DFT results

crystal & case & theory & remark & standard deviation of the whole ESR pattern from In, Ga and H hyperfine splittings [mT] & standard deviation of the whole ESR pattern from In, Ga and H hyperfine splittings (without the nucleus that adds most) [mT] & participation ratio of the spin (as a share of a cell of about 170 atoms) \\
\hline
low-density amorphous InGaZnO4 (4.75 g/cm³) & O vacancy (charge +1; the missing O was bonded to 1 In and 3 Zn; nearest metals In at 2.1 Å, Zn at 2.1 Å, Zn at 2.4 Å, Zn at 3.0 Å and Zn at 3.1 Å) & LAK on r²SCAN geometries & not checked against measurements; a learned potential made the glass; it may ionize in a larger cell; this form is never the stable one in HSE06 & 501.4 & 31.9 & 0.046 \\